Simulation summary

| Formula | Theory | Remark | Copper self-interstitial migration barrier, [1-50] direction [eV] |
|---|---|---|---|
| Cu self-diffusion along the Σ13 (510)[001] symmetric tilt grain boundary in fcc Cu | GGA-PBEsol | the same calculation in r2SCAN missed its lab check; may depend on the cell's width | 1.77 |